DFT results

At the DFT-HSE06 level, niobium tungsten silicide (NbWSi) (Fmmm, orthorhombic) (at the lattice parameters of HfWSi) shows a calculated band gap of 0.0 eV.
At the vdW-DF3-opt1 level, Mg2CdZnTe3Se (Pmm2) shows a mean electron effective mass of 0.13 electron masses.
According to DFT (LDA), ordered TiIn₀.₂Al₀.₈ (P4/mmm, tetragonal) has a formation energy of -0.4 eV per atom.
At the DFT (LDA) level, potassium magnesium antimonide (KMg₄Sb₃) (P4/mmm, tetragonal) shows a volume of 28 Å³ per atom.
According to DFT-PBEsol, gadolinium silver oxide (GdAgO₂) (R3̄m, rhombohedral) has a calculated band gap of 2.3 eV.
According to PET-MAD-S 1.6 (machine-learned potential), Mg4Pd2SnGe (P-6m2) has a formation energy of -0.4 eV per atom.
According to PET-MAD-S 1.6 (machine-learned potential), Ba2N2Br (C2/c) (-1.6% uniaxial strain along [100]) (remark: without LO-TO splitting) has a highest zone-center phonon frequency of 1349 cm⁻¹.
According to DFT-r2SCAN, open-framework Si (Si24) (Cmcm) (+3.38% shear strain between [010] and [001]) has an energy relative to the unstrained cell of 2.842 meV/atom and a shear stress of 1.242 GPa.
According to DFT-r2SCAN, TiNi₄Pt intermetallic (F4̄3m, cubic) has a volume of 12 Å³ per atom.
At the DFT-r2SCAN level, ordered Mg₀.₂Cd₀.₄Zn₀.₄Se (I4̄m2, tetragonal) shows a lowest optical phonon at the zone centre (negative if imaginary) of 35.91 cm⁻¹.
At the DFT-HSE06 level, ordered MnIn₀.₅Ga₀.₅ (P4/mmm, tetragonal) (at the lattice parameters of Ti₂InGa) (remark: without LO-TO splitting) shows a highest zone-center phonon frequency of 209 cm⁻¹.
At the HSEsol+SOC level, Rh₂CuSn intermetallic (Fm3̄m, cubic) (at the lattice parameters of Rh₂CuGe) shows a calculated band gap of 0.0 eV.